First-principles data

* RuCo (R-3m), on the lattice of RuIr: PBE magnetic moment 0.85 μB per atom
* LuTaPtZn (P4mm): r²SCAN formation energy -0.45 eV per atom
* inverse spinel Mg2SnO4 (Imma): rigid-ion Morse (force field) volume 11.6 Å³ per atom
* ordered Ge0.75Sn0.25Se0.875Te0.125 (Pm): PET-OMAD-S (machine-learned potential) lowest optical phonon at the zone centre (negative if imaginary) 51.59 cm⁻¹